Computed values

Si2C3 (R3m), at 3 GPa by r²SCAN+rVV10 => change in volume -6.346 %
magnesium indium aluminum oxide MgInAlO4 (R3m, no. 160), 4.5 GPa by PBE => change in volume -2.685 %
HfWS5 (I4mm), at 3 GPa by PBE => change in volume -6.239 %
rutile TiO2 (P42/mnm), at 7.5 GPa by PBE => change in volume -3.333 %
magnesium lanthanum lutetium oxide MgLaLuO4 (I4mm, no. 107), 1.5 GPa by PBEsol => change in volume -0.959 %
NaLiClI (R3m, no. 160), 1 GPa by PBE => change in volume -4.313 %
gallium vanadium germanide GaVGe2 (R3m, no. 160), 1 GPa by PBE+D3(BJ) => change in volume -1.124 %
Au2HgSn intermetallic (P-6m2, no. 187), 1 GPa by LDA => change in volume -0.994 %
ordered Ta0.4Nb0.6N (R-3m, no. 166), 20 GPa by PBE => change in volume -5.484 %
LiHNb2O6 (R3, no. 146), 6 GPa by PBEsol => change in volume -3.474 %
BaNiO3-type barium titanium trisulfide, 4.5 GPa by PBE => change in volume -8.226 %